First-principles data

| Crystal | Symmetry | Theory | Remark | Lowest zone-center optical phonon frequency (negative if imaginary) [1/cm] |
|---|---|---|---|---|
| TaHfSi | Fmmm | PET-OMAD-S (machine-learned potential) | - | 102.6 |
| Ti2VSi2 | P4/mbm | MACE-MPA-0 (machine-learned potential) | - | 120.3 |
| S | P3221 | HSE06+D3 | doubtful: the cells may differ in a second way, such as a distortion that only some of them made, so their differences needn't come from the stated change | 23.74 |
| Ti3Pt4 | I4/mmm | DFT-PBEsol | - | 64.82 |